First-principles data

Compound	Space group	System	Functional	Remark	Result	experiment
Sn3Pb6Si	R3m	-	DFT-r2SCAN	-	lowest optical phonon at the zone centre (negative if imaginary) 16.28 cm⁻¹	-
CdZn<sub>5</sub>Te<sub>6</sub>	R3m, no. 160	-	DFT-r2SCAN	-	lowest optical phonon at the zone centre (negative if imaginary) 23.57 cm⁻¹; mean lattice thermal conductivity at 300 K 7.186 W/(m K); lattice thermal conductivity across the c axis at 300 K 8.161 W/(m K); lattice thermal conductivity along the c axis at 300 K 5.236 W/(m K); mean lattice thermal conductivity at 300 K with a single isotope of each element 7.385 W/(m K)	-
Mn<sub>2</sub>GaC MAX phase	-	-	DFT-HSE06	-	lowest optical phonon at the zone centre (negative if imaginary) 83.77 cm⁻¹	-
ZrNi<sub>2</sub>Si<sub>2</sub>	I4/mmm, no. 139	+2.4% (001) biaxial strain	DFT (LDA)	-	lowest optical phonon at the zone centre (negative if imaginary) 158.4 cm⁻¹	-
ordered Cs0.5KRb0.5AuP	Pm, #6	+2% equibiaxial strain in (001)	DFT-PBEsol	-	lowest optical phonon at the zone centre (negative if imaginary) 33.86 cm⁻¹	-
MgY<sub>3</sub>O	Pm-3m, no. 221	in the MgSc<sub>3</sub>O lattice	DFT (LDA)	-	lowest optical phonon at the zone centre (negative if imaginary) 134.5 cm⁻¹	-
MnS2	R-3m	+3.6% biaxial strain in the (0001) plane, other dimensions held	r2SCAN+rVV10	-	lowest optical phonon at the zone centre (negative if imaginary) 252.0 cm⁻¹	-
HfPtS<sub>2</sub>Se<sub>2</sub>	C2/m, no. 12	-	optB88-vdW	-	lowest optical phonon at the zone centre (negative if imaginary) -86.30 cm⁻¹	-
In2GaAl2N5	R3m	+2% uniaxial strain along [1-100]	DFT-PBEsol	-	lowest optical phonon at the zone centre (negative if imaginary) 60.02 cm⁻¹	-
ZrWS<sub>2</sub>Te<sub>2</sub>	P3m1, no. 156	-	r2SCAN+rVV10	-	lowest optical phonon at the zone centre (negative if imaginary) 21.66 cm⁻¹	-
IrSiSe	P2<sub>1</sub>/c, no. 14	-	DFT-PBEsol	-	lowest optical phonon at the zone centre (negative if imaginary) 105.4 cm⁻¹	-
In<sub>4</sub>AlGaP<sub>2</sub>As<sub>4</sub>	Cm, no. 8	-	DFT-PBEsol	-	lowest optical phonon at the zone centre (negative if imaginary) 41.13 cm⁻¹	-
MgCd<sub>2</sub>S<sub>3</sub>	P-3m1, no. 164	+4.5% biaxial (0001) strain at constant perpendicular cell length	DFT-PBEsol	-	lowest optical phonon at the zone centre (negative if imaginary) 24.82 cm⁻¹; mean electronic relative permittivity 8.098; long-wavelength refractive index (mean over directions) 2.846	-
B19 MoIr	-	ε_[001] = -2%, uniaxial	DFT-r2SCAN	-	lowest optical phonon at the zone centre (negative if imaginary) 83.95 cm⁻¹	-
Cs3Rb5Se4	Pm	-	PET-OMAD-S (machine-learned potential)	-	lowest optical phonon at the zone centre (negative if imaginary) 22.77 cm⁻¹	-
LiBaBi	P-6m2	-	rev-vdW-DF2	-	lowest optical phonon at the zone centre (negative if imaginary) 65.20 cm⁻¹	-
InVO<sub>4</sub>-V	-	-3% (001) biaxial strain	DFT-PBEsol	-	lowest optical phonon at the zone centre (negative if imaginary) 71.09 cm⁻¹; mean electronic relative permittivity 7.027; long-wavelength refractive index (mean over directions) 2.651	-
L10 VPt	-	ε_[001] = -2%, uniaxial	DFT-HSE06	-	lowest optical phonon at the zone centre (negative if imaginary) 184.0 cm⁻¹	-
Ir<sub>2</sub>Cd<sub>3</sub>	P-3m1, no. 164	-	BEEF-vdW	-	lowest optical phonon at the zone centre (negative if imaginary) 69.21 cm⁻¹	-
BaMg4Ge2Si	P4/mmm	-	PET-MAD-S 1.6 (machine-learned potential)	-	lowest optical phonon at the zone centre (negative if imaginary) 79.02 cm⁻¹	-
Hf2SnSSe5	P3m1	+0.8% uniaxial strain along [11-20]	r2SCAN+D3(BJ)	-	lowest optical phonon at the zone centre (negative if imaginary) 17.30 cm⁻¹	-
Sn<sub>6</sub>O	P-31m, no. 162	-	PET-OMAD-S (machine-learned potential)	-	lowest optical phonon at the zone centre (negative if imaginary) -92.62 cm⁻¹	-
Y<sub>2</sub>Ru<sub>2</sub>Zn	Immm, no. 71	shear strain of +3.6% between the [010] and [100] directions	HSEsol	-	lowest optical phonon at the zone centre (negative if imaginary) 111.3 cm⁻¹	-
CsTlCu<sub>2</sub>Br<sub>3</sub>Cl	P1, no. 1	-1.2% (001) biaxial strain	DFT-r2SCAN	-	lowest optical phonon at the zone centre (negative if imaginary) 19.15 cm⁻¹; mean electronic relative permittivity 3.456; long-wavelength refractive index (mean over directions) 1.859	-
CdIn<sub>2</sub>S<sub>4</sub>	P-42m, no. 111	-	DFT-r2SCAN	-	lowest optical phonon at the zone centre (negative if imaginary) 60.12 cm⁻¹; mean electronic relative permittivity 5.381; long-wavelength refractive index (mean over directions) 2.320	CdIn2S4 (Fd-3m): electronic permittivity = 6.5, refractive index = 2.55
AgCuIn2S4	I-4	at 4 GPa	DFT-r2SCAN	-	lowest optical phonon at the zone centre (negative if imaginary) 39.68 cm⁻¹	-
CaTe	P6<sub>3</sub>/mmc, no. 194	ε_[1-100] = +1%, uniaxial	DFT-r2SCAN	-	lowest optical phonon at the zone centre (negative if imaginary) 84.09 cm⁻¹; mean lattice thermal conductivity at 300 K 4.755 W/(m K); lattice thermal conductivity across the c axis at 300 K 4.459 W/(m K); lattice thermal conductivity along the c axis at 300 K 5.347 W/(m K); mean lattice thermal conductivity at 300 K with a single isotope of each element 4.898 W/(m K)	-
Ag3Pt5	Amm2	-	MACE-MPA-0 (machine-learned potential)	-	lowest optical phonon at the zone centre (negative if imaginary) 43.62 cm⁻¹	-
MgCd<sub>2</sub>CoO<sub>4</sub>	R3m, no. 160	-	PET-OMat-S (machine-learned potential)	not the ground state	lowest optical phonon at the zone centre (negative if imaginary) 36.08 cm⁻¹	-
AgInTe<sub>2</sub>	I-42d, no. 122	under 0.5 GPa pressure	DFT-PBEsol	-	lowest optical phonon at the zone centre (negative if imaginary) 28.72 cm⁻¹	-
Ba<sub>2</sub>AgCuS<sub>4</sub>	P4/mmm, no. 123	-	DFT-PBEsol	-	lowest optical phonon at the zone centre (negative if imaginary) 52.07 cm⁻¹	-
Ti<sub>2</sub>IrB<sub>2</sub>	P4/mbm, no. 127	-	DFT-PBEsol	-	lowest optical phonon at the zone centre (negative if imaginary) 131.6 cm⁻¹	-